DFT results

Task: estimate the r²SCAN with HSE06's shift result for melt-quenched amorphous Hf<sub>24.6</sub>Al<sub>10.5</sub>O<sub>64.9</sub> (remark: a learned potential made the glass).
Answer: calculated Tauc optical gap 5.57 eV and RI at 633 nm 2.006

Q: What does r²SCAN with HSE06's shift give for melt-quenched amorphous arsenic-antimony-tellurium-selenium (10 at.% As, 24 at.% Sb, 58 at.% Te and 8 at.% Se) (remark: a learned potential made the glass; this method failed a lab check: Tauc gap, between like materials)?
A: The calculated Tauc optical gap is 0.614 eV.

Task: estimate the r²SCAN with HSE06's shift result for melt-quenched amorphous germanium-arsenic-selenium (13 at.% Ge, 16 at.% As and 71 at.% Se) (remark: a learned potential made the glass; this method failed a lab check: Tauc gap, between like materials).
Answer: calculated Tauc optical gap 1.72 eV

Q: What does r²SCAN with HSE06's shift give for melt-quenched amorphous B<sub>21</sub>Si<sub>11.7</sub>Ba<sub>6.2</sub>O<sub>61.1</sub> (remark: a learned potential made the glass)?
A: The calculated Tauc optical gap is 6.88 eV and the RI at 633 nm is 1.545.